Calculated properties

Formula  Space group  Case  Theory  Remark  Result
Al₃Ni₂  P3̄m1, #164  Cl bound to the Al vacancy, lowest inequivalent Al site, Cl nearest neighbours: 3 Al, 1 Ni, host Ni off lattice sites, including creation of the vacancy, Cl from Cl₂(g), removed Al relative to pure Al  RPBE on rescaled r²SCAN geometries  not checked against measurements  solution energy (without zero-point energy) 2.61 eV; solution energy (with zero-point energy from r2SCAN) 2.63 eV
gaseous Co(N(CH3)2)Cl  -  -  ωB97M-V//ωB97X-D3(BJ)  -  ground-state spin multiplicity 4
Al  Fm-3m  randomly placed Ir atoms on Al sites, 12.0 per 100 lattice sites, atoms at rest, averaged over directions  r²SCAN + Kubo-Greenwood on PBEsol geometries  -  residual resistivity 58.4 μΩ cm; residual resistivity per defect concentration 4.9 μΩ cm per % of sites
the aqueous cleavage of the Si-C bond of SiF3-CH2F (a cluster model of a low-k film, as made or after a plasma) by HF2⁻  -  3 further explicit waters, etchant at 1 mol/L, associative path  LC-ωPBE-D3(BJ)/SMD//B3LYP-D4  this method missed its lab check  Gibbs energy barrier at 25 °C (largest rise from the reactants or any minimum reached first) 101.6 kJ/mol; log10 of the Eyring rate per bond in s⁻¹ (25 °C, 1 mol/L of etchant) -5.0
clean (1̄11) face of HfO₂ in the monoclinic phase  -  C atom (in C6H16NSi; bonded to H, N and 2 C; one of 2 alike) of reacted SiH3(NiPr2) (split into C6H16NSi (on O) and H (on Hf)), adsorbed at a surface density of 0.76 × 10¹⁴ per cm²  HSE06 ΔSCF on r²SCAN+rVV10 geometries  not checked against measurements; other products may be lower  core-level C 1s binding-energy shift (relative to C bonded to H, N and 2 C in gaseous SiH3(NiPr2)) -0.21 eV
O vacancy near the interface of monoclinic ZrO₂(001) on amorphous SiO₂  -  at a depth of 4.6 Å in amorphous SiO₂ from interface 2, 2-fold coordinated by Si  DFT-HSE06  one site in one model; shallow levels aren't counted  stable charge with the Fermi level at the VBM of monoclinic ZrO2 2 e; stable charge with the Fermi level at the CBM of monoclinic ZrO2 0.00 e
bare GaAs(001)-c(4×4)α  -  reaction AsH2C(CH3)3(g) → AsHC(CH3)3* + H* (dissociative adsorption; AsHC(CH3)3 goes to the Ga atom and H to the As atom) at the two atoms of one dimer (bare Ga and bare As), dimer at the centre of its block, simulation cell of 1.28 nm²  RPBE//r²SCAN+rVV10  r2SCAN+rVV10 missed its lab check on barriers  activation barrier (from the adsorbed state) 1.10 eV; transition-state energy (relative to the separated reactants) 0.94 eV; reverse barrier 0.85 eV
the reaction (CH3)3CNH2* → CH3C(CH2)(CH3)NH2* + H* on Ru(0001) precovered with 5.9 Cl per nm²  -  1.02 nm² cell  harmonic transition-state theory on r²SCAN+rVV10//rev-vdW-DF2  the same calculation in rev-vdW-DF2 missed its lab check on clean surfaces' barriers; any barrier to entering the layer is left out; may be too fast, as any rise to the separated fragments isn't counted  log10 of the reaction probability per collision from the gas (300 °C, if the layer doesn't block it) -0.5
rutile TiO₂ supercell (16 formula units) with 1 La and 1 Sb substituting for Ti atoms  -  lowest-energy arrangement identified, unstressed, P1, a ≤ b in the ideal rutile setting, single-domain constant-strain response at 0 K  r²SCAN+rVV10 with PBEsol's Born charges and ε∞  this method missed its lab check; the rutile cell is partly reconstructed; the rutile cell can't hold a distortion that may lower it; functionals disagree over twofold along one direction; the cell is polar, so this may be a frozen ferroelectric's response; undoped rutile TiO2 comes out much too soft  mean static permittivity 114; static permittivity along a 96.5; static permittivity along b 100; static permittivity along c 146
a-InGaZnO (In:Ga:Zn = 1:1:4)  -  Ga atom (bonded to 4 O; to 5 O without the defect; 2.32 Å from the defect) at an O vacancy (charge +2; the missing O was bonded to 1 In, 1 Ga and 2 Zn; nearest metals Zn at 2.1 Å, Zn at 2.3 Å, Ga at 2.3 Å, In at 2.6 Å and Ga at 2.9 Å)  LAK on r²SCAN geometries  such values missed their lab check; a learned potential made the glass  quadrupole coupling C_Q of ⁷¹Ga -13.3 MHz
hydroxylated MgO(111), with 13.1 bridging OH per nm², after replacing 9.8 OH per nm² by Br  -  0.92 nm² cell  r²SCAN+rVV10  a rebuilt layer, which a real surface needn't reach  mean Bader charge (added Br bonded to 3 Mg) -0.84 e; mean Br-Mg bond length (added Br bonded to 3 Mg) 2.654 Å
amorphous SrTiO3  -  reaction Ti-O + HCl → Ti-Cl + H-O of one molecule with one Ti-O bond, at one 1.78 Å bond picked for a low product, with the attacked Ti bonded to 4 O, and the leaving O to 1 Ti and 3 Sr at angles of 91°, 107° and 148° to the bond  r²SCAN+rVV10  this method missed its lab check on reaction energies; a learned potential made the glass; other bonds change too; the search is unsure in glasses with a metal; the molecule falls apart with no barrier; the attacked bond doesn't fully break; includes a lasting rearrangement of the glass  free energy of reaction (each gas at 1 bar, 25 °C) -0.97 eV; free energy of reaction (each gas at 1 bar, 400 °C) -0.39 eV; free energy of reaction (each gas at 1 bar, 900 °C) 0.35 eV
zincblende zinc selenide  F4̄3m, #216  hydrogen-chlorine pair (Hᵢ–Cl_Se), charge 0, C2v symmetry, atom: the defect's Cl, with 4 Zn and 1 H as neighbours  DFT-r2SCAN  -  on-site force constant (stiffest axis, with all other atoms held) 6.55 eV/Å²; on-site force constant (middle axis, with all other atoms held) 4.93 eV/Å²; on-site force constant (softest axis, with all other atoms held) 1.11 eV/Å²
cubic yttrium oxide  -  germanium incorporated on the yttrium sublattice, Y site, CN = 6 (O), d_avg = 2.28 Å, M = 0 μB (q = -1), 1 μB (q = -2), metastable at q = -1  DFT-r2SCAN  from an extrapolated curve; such values missed their lab check  relaxation energy (charge -2, from the geometry of charge -1) 1.51 eV
clean Mo(110) + 4.8 S/nm²  -  recoil ejection of S from the surface, outermost S atom with 3 S-Mo bonds to the surface, recoil along the outward surface normal, 0.84 nm² cell, 0 K  r²SCAN molecular dynamics  this method missed its lab check on differences between elements' cohesive energies; from the kinematics of one elastic head-on hit from behind, so not a sputtering threshold  minimum He ion energy to give the threshold recoil 15.5 eV; minimum Ne ion energy to give the threshold recoil 6.47 eV; minimum Ar ion energy to give the threshold recoil 6.21 eV; minimum Kr ion energy to give the threshold recoil 7.66 eV; minimum Xe ion energy to give the threshold recoil 9.72 eV; minimum electron energy to give the threshold recoil 82.9 keV
Si₃H₈* splitting into SiH₃SiH₂* and SiH₃* on the (111) facet of C54-TiSi₂, Si-terminated, with 5.9 I per nm² preadsorbed  -  lateral cell area: 1.36 nm²  rev-vdW-DF2  this method missed its lab check on clean surfaces' barriers; it may split as it lands; the layer has a lower arrangement that the search missed; the layer rearranges into a higher form than its reference, and a lower one may exist  activation barrier from the adsorbed reactant 1.24 eV
monoclinic zirconia  -  fluorine-chlorine pair (Fᵢ–Cl_O), charge -1, spin 1/2, on the O site with 3 Zr at a mean 2.09 Å, about C1 symmetry, nucleus: Cl with 4 Zr at 2.48 to 2.85 Å, 5 O at 2.54 to 2.82 Å and 1 F at 2.55 Å, part of the defect, 2.48 Å from the atom with the most spin  DFT-HSE06  the isotropic part lacks core polarization; in a test radical the isotropic part was over 25% off the all-electron value  isotropic ³⁵Cl hyperfine coupling a -4.19 MHz; axial ³⁵Cl hyperfine coupling b (A∥ = a + 2b) -0.53 MHz
NbAl3  I4/mmm  Ta on Nb's site  DFT-r2SCAN  -  Bader charge of Ta -1.19 e; magnetic moment of Ta 0 μB; relaxation volume -0.5 Å³; shortest Ta-Al distance 2.71 Å
aqueous [CeF4(OH)(H2O)2]⁻  -  pentagonal bipyramidal, singlet  ωB97M-V/SMD//B3LYP-D4 with 12 explicit outer waters  -  total intrinsic atomic orbital charge on the outer waters -0.20 e
HfO₂-covered Ge(001)  -  O atom (bonded to 1 Ge at 1.75 Å and 1 Hf at 2.10 Å with an angle of 155°; 3.2 Å from the defect's centre; 0.6 Å into the amorphous HfO2 from the interface) at a Ge dangling bond (backed by three Ge) with added F (charge 0; 0.1 Å into the amorphous HfO2 from the interface) in a stack  r²SCAN ΔSCF on HSE06 geometries  atoms' shifts narrowly missed their lab check; one small model of the interface; includes a wider rearrangement of the stack; atoms move off their sites  core-level O 1s binding-energy shift (relative to the same atom without the defect) 0.48 eV
In₂O₃ in the amorphous phase  -  O atom (bonded to 3 In; to 4 In without the defect; 3.49 Å from the defect) at interstitial H (charge -1; as a hydroxyl; nearest metals In at 2.5 Å, In at 2.6 Å, In at 2.8 Å, In at 2.9 Å and In at 3.3 Å)  DFT-r2SCAN  such values missed their lab check; a learned potential made the glass; it may ionize in a larger cell; metals trap two of the electrons, and in HSE06 such forms are almost never as stable as charge +1  quadrupole coupling C_Q of ¹⁷O 4.59 MHz; field-gradient asymmetry η 0.10
indium gallium oxide (amorphous, 2 In per 1 Ga)  -  O atom (neighbours Ga at 1.99 Å (which has 5 O), In at 2.15 Å (5 O), In at 2.22 Å (6 O), In at 2.23 Å (5 O); 2.49 Å from the defect) at an O vacancy holding one H (charge +1; as H on metal; the missing O was bonded to 4 In; nearest metals In at 2.0 Å, In at 2.2 Å, In at 2.3 Å, In at 2.6 Å and In at 3.6 Å)  DFT-r2SCAN  such values missed their lab check; a learned potential made the glass  quadrupole coupling C_Q of ¹⁷O 2.48 MHz; field-gradient asymmetry η 0.58
the reaction Ir(CH2CHCHCH2)Cp(g) + 2/3 O2(g) → Ir(s) + CpH(g) + 5/6 CH2CHCHCH2(g) + 2/3 CO2(g)  -  -  rev-vdW-DF2  this method missed its lab check, putting depositions too far uphill  electronic reaction energy -3.34 eV; reaction free energy with each gas at 1 bar (200 °C) -4.09 eV; reaction free energy with each gas at 1 bar (300 °C) -4.24 eV; reaction free energy with each gas at 1 bar (400 °C) -4.39 eV
diamond cubic silicon  Fd3̄m, #227  hydrogen-sulfur pair (Hᵢ–S_Si), charge 0, spin 1/2, about C3v symmetry, nucleus: Si with 1 H at 1.52 Å and 3 Si at 2.33 Å, 4.53 Å from the atom with the most spin  PBEsol on HSE06 geometries  the cell is far too small for this state  net spin on the atom (in its Voronoi cell) 0.007 electrons
Al(CH3)Cp adsorbed on Al-terminated D023-ZrAl3(110)  -  -  rev-vdW-DF2  this method missed its lab check; some starts fell apart, so it may be short-lived  formation energy (against Al(s), CH4(g) and H2(g)) 5.28 eV
the aqueous cleavage of the Si-Ge bond of Si(GeH3)2(OH)-GeH3 (a cluster model of SiGe) by NH2O⁻  -  3 further explicit waters, etchant at 1 mol/L, associative path  ωB97M-V/SMD//B3LYP-D4  this method missed its lab check; the vibrations don't confirm a saddle  Gibbs energy of the second transition state relative to the separated reactants (Si-Ge breaks, 25 °C) -6.3 kJ/mol
HfZrO4  Pc  Sc on Hf's site, polar orthorhombic phase, Hf and Zr in alternate (001) planes, charge 0, spin 1/2, about C1 symmetry, nucleus: O with 1 Sc at 2.16 Å, 1 Hf at 2.25 Å and 1 Zr at 2.27 Å, with the most spin  DD-PBE0 on HSE06 geometries  a lower, rearranged state exists  isotropic ¹⁷O hyperfine coupling a -42.6 MHz; axial ¹⁷O hyperfine coupling b (A∥ = a + 2b) -119 MHz; quadrupole coupling eQVzz/h of ¹⁷O -13.6 MHz; net spin on the atom (in its Voronoi cell) 0.794 electrons
indium zinc oxide (amorphous, 5 In per 1 Zn)  -  O atom (bonded to 3 In at 2.13 to 2.15 Å), melt-quench model no. 7, without defects  DFT-r2SCAN  such values missed their lab check; a learned potential made the glass; the sign means little, as η is near 1  quadrupole coupling C_Q of ¹⁷O 2.64 MHz; field-gradient asymmetry η 0.97
thermal ALD recipe for Rh on Rh(111) (Rh(Me-amd)(CO)₂ pulse, purge, HCOOH pulse, purge)  -  doses: 10 Pa for 2 s then 100 Pa for 10 s, with 5 s purges, Me-amd: N,N'-dimethylacetamidinate  a mean-field microkinetic model on r²SCAN+rVV10//rev-vdW-DF2 (worse than guessing on published processes)  this model missed its lab check; the model has no sink for the precursor's carbon, so any that stays limits growth; the slab's lower magnetic state isn't used; unlimited, CVD-like growth from an endless supply of gas, with solid C favoured  net Rh growth per cycle (300 °C) 0.42 atoms/nm²
transition state of the gas-phase protolysis Ir(EtCp)(CO)2 + N2H4 → Ir(NH2NH)(CO)2 + EtCpH  -  singlet path; EtCpH: 1-ethylcyclopentadiene  ωB97X-D3(BJ)  -  H-C distance (forming bond) 1.18 Å; H-C Mayer bond order (forming bond) 0.72
fluorinated (101̄0)-oriented wurtzite ZnO, fluorine areal density 11.9×10¹⁴ cm⁻²  -  ligand transfer F* + CH3COOH → CH3COO* + HF, which hands CH3COO to a top Zn atom (originally bonded to 4 F and 1 O), A = 1.34 nm² per surface cell  rev-vdW-DF2//r²SCAN+rVV10  r2SCAN+rVV10 missed its lab check on barriers; a lower path may exist; the surface is metastable, as it has a lower form  activation barrier (from the adsorbed state) 0.53 eV; transition-state energy (relative to the separated reactants) -0.49 eV; reverse barrier (from the adsorbed products) 0.12 eV; overall barrier (largest rise from any state to a later one, desorption included) 0.84 eV
hafnium diboride  P6/mmm, #191  tungsten incorporated on the hafnium sublattice  DFT-r2SCAN  not checked against measurements; may not be converged with the cell's size  solution energy (against bulk W and bulk Hf) 2.98 eV